PBEsol gives Ta<sub>4</sub>C<sub>3</sub>P [#166] (remark: without LO-TO splitting) a highest zone-center phonon frequency of 671 cm⁻¹. PET-OMAD-S+D3(BJ) (machine-learned potential) predicts that Be<sub>2</sub>CdSe<sub>3</sub> [#9] (remark: without LO-TO splitting) has a highest zone-center phonon frequency of 540 cm⁻¹. PBEsol predicts that Cd<sub>2</sub>Pb [#225] (remark: without LO-TO splitting) has a highest zone-center phonon frequency of 94 cm⁻¹. MACE-MPA-0 (machine-learned potential) predicts that DyRbSe2 [R-3m] (remark: without LO-TO splitting) has a highest zone-center phonon frequency of 167 cm⁻¹. HSE06 predicts that Sc2OsNi [P4/mmm] (remark: without LO-TO splitting) has a highest zone-center phonon frequency of 341 cm⁻¹. PBEsol+D3 predicts that ZnAs<sub>2</sub>Te [#160] (remark: without LO-TO splitting) has a highest zone-center phonon frequency of 267 cm⁻¹. SevenNet-0+D3(BJ) (machine-learned potential) gives MgSbSe3 [R-3] (remark: without LO-TO splitting) a highest zone-center phonon frequency of 236 cm⁻¹. PET-OMat-S (machine-learned potential) predicts that PtNi<sub>3</sub>Ge<sub>2</sub> [#156] (remark: without LO-TO splitting) has a highest zone-center phonon frequency of 283 cm⁻¹.